Simulation summary

| crystal | system | functional | remark | result |
|---|---|---|---|---|
| silicon dangling bond with two Si neighbors and one O neighbor, near the interface between Si(001) and HfO2 | 0.4 Å into the Si from interface 1, the upper (001) face of Si against HfO2, total charge 0, reaction: Si-H → bare Si + H in a nearby bond | RPBE + transition-state theory with a kT/h prefactor | one path at one site in one model; the same calculation in HSE06 missed its lab check | log10 of the zero-point-corrected forward rate per second (at 125 °C) -19.1; log10 of the zero-point-corrected forward rate per second (at 400 °C) -5.8 |
| amorphous In-Ga-Zn oxide (In:Ga:Zn = 10:1:1) | O atom (bonded to 3 In at 2.05 to 2.16 Å), defect-free, quenched sample 5 | LAK on r²SCAN geometries | such values missed their lab check; a learned potential made the glass | quadrupole coupling C_Q of ¹⁷O 4.47 MHz |
| the reaction CNH* → CN* + H* on Al-terminated D023-ZrAl3(110) | - | rev-vdW-DF2 | - | N-H distance in the transition state (breaking bond) 1.65 Å; magnitude of the transition state's imaginary frequency (rigid slab) 965 cm-1; net Bader charge on the adsorbate in the transition state -2.49 e; zero-point correction to the forward barrier -0.21 eV |
| the reaction Mo(CH2CHCH2)Cp(CO)2* → Mo(CH2CHCH2)(CO)2* + (Cp)* on Mo(110) precovered with 9.1 NH per nm² | 1.75 nm² cell | rev-vdW-DF2 | the layer has a lower arrangement that the search missed; the layer rearranges into a higher form than its reference, and a lower one may exist; a lower path may have been missed; DFT didn't follow the whole path | Mo-C distance in the transition state (breaking bond) 3.36 Å; magnitude of the transition state's imaginary frequency (rigid slab) 45 cm-1; net Bader charge on the adsorbate in the transition state -3.03 e; zero-point correction to the forward barrier -0.16 eV |